DFT results

SevenNet-l3i5 (machine-learned potential) predicts that rhombohedral Pb3Zn2S3Se2 (R3m) has a formation energy of -0.50 eV per atom. PBE+U predicts that monoclinic vanadium gold oxide (V4AuO10) (C2/m) has a formation energy of -2.05 eV per atom.